First-principles data

Formula, Symmetry, Functional, Result, measured
NaBaBi, No. 189, r2SCAN+rVV10, calculated density 5.61 g/cm^3; decomposition energy (negative if stable) -80 meV atom⁻¹; cohesive energy 2.94 eV per atom, -
PbSi₂O₆, No. 15, r2SCAN+rVV10, calculated density 5.26 g/cm^3; decomposition energy (negative if stable) 65 meV atom⁻¹; cohesive energy 5.63 eV per atom, -
Cs3LaAsO3(AsO4), P3m1, r2SCAN meta-GGA, calculated density 4.86 g/cm^3; cohesive energy 4.62 eV per atom, -
Na2TiF6, P-31m, r2SCAN meta-GGA, calculated density 3.01 g/cm^3; decomposition energy (negative if stable) 12 meV atom⁻¹; cohesive energy 4.80 eV per atom, "Na2TiF6 (hexagonal, P-3m1): density 2.78 g/cm³"
B2 NiBe, -, GGA-PBE, calculated density 6.32 g/cm^3; decomposition energy (negative if stable) -148 meV atom⁻¹; cohesive energy 4.71 eV per atom; total DOS at the Fermi energy 0.60 per eV per atom, density 6.252 g/cm³ (X-ray density)
C15 LaRu₂, No. 227, DFT-LDA, calculated density 10.56 g/cm^3; total DOS at the Fermi energy 1.25 per eV per atom, -
TaIr, No. 51, r2SCAN meta-GGA, calculated density 19.54 g/cm^3; decomposition energy (negative if stable) 10 meV atom⁻¹; cohesive energy 8.18 eV per atom; total DOS at the Fermi energy 0.70 per eV per atom, -
Rb₂PdBr₄, No. 123, r2SCAN+rVV10, calculated density 3.94 g/cm^3; decomposition energy (negative if stable) -3 meV atom⁻¹; cohesive energy 3.05 eV per atom, -